When a sheet of Nb₂Se₃ in P3m1, #156 (3-layer slab) is calculated with LDA (remark: doubtful), the electron work function is 5.41 eV.

We ran HSE06 on the (110) surface of MgRuGa in I4mm (13.5 Å film) and found that its density of states within about 0.2 eV of the Fermi energy is 0.333 states/eV per atom.

When the (110) Ca₄ZnAl surface in P4/mmm, #123 (7.8 Å thick film) is calculated with MACE-MPA-0 (machine-learned potential), the surface energy γ is 0.56 J m⁻².

We ran v2-sregTM on V_S (q = 0) in Sc₄SeS₂ in R-3m, #166 (supercell of 28 atoms) and found that its density of states within about 0.4 eV of the Fermi energy is 0.683 states/eV per atom.